SnS$_2$ (stannic sulfide), 2D form, +1.5% biaxial strain in its plane by r2SCAN -> average nearest-neighbour interatomic distance 2.590 Å, thickness between the outermost atoms 2.887 Å, smallest first-neighbour distance of tin 2.590 Å, maximum first-shell Sn–neighbour separation r$_{max}$ 2.590 Å